At the PBEsol+D3(BJ) level, ordered Cd0.2Mg0.8S0.8Te0.2 (R3m) shows a lowest optical phonon at the zone centre (negative if imaginary) of 15.06 cm⁻¹. At the MACE-MPA-0 (machine-learned potential) level, hexagonal nickel(II) telluride shows a lowest optical phonon at the zone centre (negative if imaginary) of 82.53 cm⁻¹. According to DFT-PBEsol, In2AsSb (P3m1) has a lowest optical phonon at the zone centre (negative if imaginary) of 30.80 cm⁻¹. According to DFT-PBEsol, RuTl3 (P42/mnm) has a lowest optical phonon at the zone centre (negative if imaginary) of 26.32 cm⁻¹. At the PBE+D3(BJ) level, 2H-tungsten diselenide (P63/mmc) (+3% (0001) biaxial strain) shows a lowest optical phonon at the zone centre (negative if imaginary) of 24.39 cm⁻¹. At the MACE-MPA-0 (machine-learned potential) level, CdGeSeTe (R3m) shows a lowest optical phonon at the zone centre (negative if imaginary) of 36.94 cm⁻¹. At the DFT-PBEsol level, a sheet of GaSe shows a lowest optical phonon at the zone centre (negative if imaginary) of 49.11 cm⁻¹. At the rVV10 level, ordered Sc0.5Al0.5N (P4/mmm) shows a lowest optical phonon at the zone centre (negative if imaginary) of 104.8 cm⁻¹. At the DFT-PBEsol level, ordered Hf0.5Zr0.5O2 (Pc) (-2.4% (001) biaxial strain) shows a lowest optical phonon at the zone centre (negative if imaginary) of 140.2 cm⁻¹. According to DFT-PBE, calcium chloride (Fm-3m) has a lowest optical phonon at the zone centre (negative if imaginary) of 141.6 cm⁻¹ and a mean electronic relative permittivity of 3.084. At the PET-OMat-S (machine-learned potential) level, ordered Ga0.5Al0.5P0.5Sb0.5 (Pmm2) shows a lowest optical phonon at the zone centre (negative if imaginary) of 75.34 cm⁻¹. At the PBEsol+D3 level, BSbO4 (P6422) shows a lowest optical phonon at the zone centre (negative if imaginary) of -164.3 cm⁻¹.